1. amorphous InGaZnO_x (In/Ga/Zn molar ratio 4/2/3), Zn atom (bonded to 4 O; 3.96 Å from the defect) at an O vacancy holding one H (charge -1; as H on metal; the missing O was bonded to 1 In, 1 Ga and 1 Zn; nearest metals Zn at 1.8 Å, In at 1.8 Å, In at 2.8 Å, In at 2.9 Å and Ga at 3.1 Å): DFT-r2SCAN (remark: such values missed their lab check; a learned potential made the glass; metals trap two of the electrons, and in HSE06 such forms are almost never as stable as charge +1) ⁶⁷Zn quadrupolar coupling constant C_Q 15.8 MHz, EFG asymmetry parameter η 0.28
2. Br-covered Ge(100) at 12.5 Br atoms/nm², starting from the clean p(2×2) buckled-dimer surface, reaction HBr(g) → Br(surface) + 1/2 H2(g), simulation cell with a 1.28 nm² cross-section parallel to the surface: RPBE//r2SCAN+rVV10 (remark: r2SCAN+rVV10 missed its lab check on metals; a rebuilt layer, which a real surface needn't reach) mean energy of reaction for building up this coverage from zero -0.47 eV
3. bilayer of H-MoSTe (S-Mo-Te from the bottom) on WSe2 with its upper layer shifted 1/6 of the cell's long diagonal from AbA AbA stacking, sites lettered from the bottom, anions in capitals, strained to a common lattice, AbA BcB is at 1/3: r2SCAN+rVV10 (remark: not checked against measurements) ΔE relative to AbA BcB stacking 52.87 meV per unit cell, interlayer distance between facing atomic planes 3.497 Å, ΔV (top vacuum − bottom vacuum) 1418.0 mV
4. an extra O atom in amorphous Ru70Ta30, in one cell, at the most stable site, with nearby atoms Ta 2.10, Ta 2.16, Ta 2.16, Ta 2.18, Ru 2.28 Å away: DFT-r2SCAN (remark: a most stable site has a host atom moved to another place, and a lower one may have been missed; a learned potential made the glass) O net atomic charge (Bader partitioning) -1.27 e, approx. partial volume V_O 5.3 Å³, maximum host-atom displacement (Ru atom) 1.70 Å
5. amorphous InGaZnO_x (In/Ga/Zn molar ratio 1/1/2), Zn atom (bonded to 4 O; 3.55 Å from the defect) at interstitial H (charge +1; as a hydroxyl; nearest metals Zn at 2.4 Å, Zn at 2.6 Å, Zn at 2.9 Å, In at 2.9 Å and In at 3.4 Å): DFT-r2SCAN (remark: not checked against measurements; a learned potential made the glass; without the cell's charged background, about 0.2 eV higher per unit of positive charge; with the core hole its sign may differ) initial-state Zn 1s core-level binding energy shift relative to the Zn average in the defect-free film 0.04 eV, initial-state Zn 1s core-level binding energy shift relative to the same atom in the defect-free structure 0.09 eV
6. amorphous InGaZnO_x (In/Ga/Zn molar ratio 1/2/1), In atom (bonded to 6 O; to 5 O without the defect; 2.74 Å from the defect) at an O vacancy holding two H (charge +2; as one H on metal and a hydroxyl; the missing O was bonded to 2 In, 1 Ga and 1 Zn; nearest metals Zn at 2.0 Å, Ga at 2.1 Å, In at 2.5 Å, In at 2.9 Å and Ga at 3.2 Å): DFT-r2SCAN (remark: not checked against measurements; a learned potential made the glass; without the cell's charged background, about 0.2 eV higher per unit of positive charge; with the core hole its sign may differ) initial-state In 1s core-level binding energy shift relative to the In average in the defect-free film 0.65 eV, initial-state In 1s core-level binding energy shift relative to the same atom in the defect-free structure 0.69 eV
7. NTi [Fm-3m], Na impurity, element-rich limits at μ_i = μ_i(pure element) or where a vacancy formation energy reaches zero, other compounds neglected: RPBE on r2SCAN geometries (remark: not checked against measurements) equilibrium activation energy for diffusion by the interstitial mechanism, relative to its most stable site (Ti-rich limit) 8.36 eV, equilibrium activation energy for diffusion by the interstitial mechanism, relative to its most stable site (N-rich limit) 10.13 eV
8. amorphous InGaO_x (In/Ga = 1/2), O atom (bonded to 2 In and 2 Ga; to 1 In and 2 Ga without the defect; 2.93 Å from the defect) at an O vacancy (charge +2; the missing O was bonded to 1 In and 2 Ga; nearest metals Ga at 1.8 Å, Ga at 2.2 Å, In at 2.7 Å, Ga at 3.5 Å and Ga at 3.5 Å): DFT-r2SCAN (remark: not checked against measurements; a learned potential made the glass; includes a lasting rearrangement of the glass; without the cell's charged background, about 0.2 eV higher per unit of positive charge; with the core hole its sign may differ) initial-state O 1s core-level binding energy shift relative to the O average in the defect-free film 0.57 eV, initial-state O 1s core-level binding energy shift relative to the same atom in the defect-free structure -0.06 eV
9. C [Fd-3m], Al on C's site next to O on C's site, charge +1, atom: Al with 1 O at 1.75 Å and 3 C at 1.76 Å, part of the defect: r2SCAN ΔSCF (remark: such values missed their lab check, which had only other elements) ΔE_B(Al 2p) relative to Al_C (q = -1) 3.16 eV, initial-state contribution to the Al 2p core-level shift relative to substitutional Al on the C site in charge state -1 2.99 eV, final-state contribution to the Al 2p core-level shift relative to Al on the C site in charge state -1 0.17 eV
10. tetragonal (P42/nmc) ZrO2 co-doped with 12.5 at.% Y and 6.25 at.% Mo (cation basis), relaxed lattice parameters and positions (zero stress), one Zr26Y4Mo2O64 SQS, no configurational averaging: r2SCAN+rVV10 (remark: not checked against measurements) computed electronic band gap (counting any defect levels) 2.65 eV
11. Y-doped polar orthorhombic Hf0.5Zr0.5O2 (Pca2₁) with Y on 6.25% of cation sites and charge-compensating vacancies on 1.56% of O sites, (001) layer strained biaxially by +2%, random alloy modelled by a single Hf15Zr15Y2O63 SQS, no domain walls, long axis as 1 and polarization direction as 3, fluorite taken as the nonpolar reference: r2SCAN+rVV10 (remark: not checked against measurements) elastic stiffness C44 82 GPa, elastic stiffness C55 65 GPa, elastic stiffness C66 97 GPa
12. the reaction SiCl3OCH3* → SiCl2OCH3* + Cl* on Si-terminated TaSi2(10-12): harmonic transition-state theory on RPBE//rev-vdW-DF2 (remark: the reactant is unbound in this method, so this means little) log10 k_f(200 °C) in s⁻¹ 4.4, log10 k_f(300 °C) in s⁻¹ 5.9, log10 k_f(400 °C) in s⁻¹ 6.9
13. an isolated pair of neutral B and K atoms, lowest electronic state found, relative to the separate atoms: scalar-relativistic CCSD(T) (remark: not checked against measurements) pair potential V(r) at r = 1.3 Å 9.243 eV, pair potential V(r) at r = 1.4 Å 6.719 eV, pair potential V(r) at r = 1.5 Å 4.948 eV, pair potential V(r) at r = 1.6 Å 3.608 eV, pair potential V(r) at r = 1.8 Å 1.693 eV, pair potential V(r) at r = 2 Å 0.492 eV
14. scandium-doped wurtzite GaN (66.7% of cation sites), stress-free, single Sc32Ga16N48 special quasirandom structure, collective polarization reversal through the hexagonal-BN-like intermediate: HSE06 on r2SCAN+rVV10 geometries (remark: not checked against measurements) switching barrier E_b 10.6 meV per formula unit
15. a-HfO2 with an OH site density of 6.7 sites/nm², reaction O-H* + HfCp(NMe2)3 → O-Hf(C5H5)(NMe2)2* + HNMe2 (HfCp(NMe2)3 = (cyclopentadienyl)tris(dimethylamido)hafnium) at a full inhibitor layer of iodoethane (bound by EtI → C2H5* + I*; 1.7 per nm²), cell footprint 1.19 nm²: HSE06-D3(BJ)//r2SCAN+rVV10 (remark: not checked against measurements; from a constrained structure, not a true saddle; one patch of a glass that a learned potential made) ΔE‡ relative to the separated reactants -0.32 eV, activation energy from the adsorbed state 0.85 eV, increase in TS energy caused by the inhibitor, relative to the uninhibited surface, each at its best site 1.43 eV
16. rupture of the Si–F bond on acid (H3O⁺) hydrolysis of Si(OH)F2-F in water, 3 additional explicit water molecules, 1 M etchant, associative mechanism: ωB97M-V/SMD//B3LYP-D4 (remark: this method missed its lab check; the change with temperature is unreliable; probably too high, as the hydronium must stay beside the bond) Δ‡G at 80 °C (greatest increase from the reactants or any preceding local minimum) 88.6 kJ mol⁻¹, log10(k_Eyring/s⁻¹) per bond at 80 °C with 1 mol/L etchant -0.2, Δ‡G at 160 °C (greatest increase from the reactants or any preceding local minimum) 105.6 kJ mol⁻¹, log10(k_Eyring/s⁻¹) per bond at 160 °C with 1 mol/L etchant 0.2